First-principles data

Sr₂Pt₄Zn₃Al (P-4m2, #115)
functional: HSE06
heat of formation: -0.8 eV atom⁻¹

Co₄ZnGa₃ (P4/mmm, #123)
functional: PET-OMat-S (machine-learned potential)
heat of formation: -0.2 eV atom⁻¹

Ba₂Sr₂N₂FBr (P2/m, #10)
functional: WC
remark: doubtful: it includes the strain energy of another functional's geometry
heat of formation: -1.8 eV atom⁻¹

MnP-type palladium monosilicide (Pnma, #62)
functional: r2SCAN+SOC
remark: doubtful: it includes the strain energy of another functional's geometry
heat of formation: -0.5 eV atom⁻¹
experimental value: formation enthalpy -57.8 kJ/mol, or -0.3 eV/atom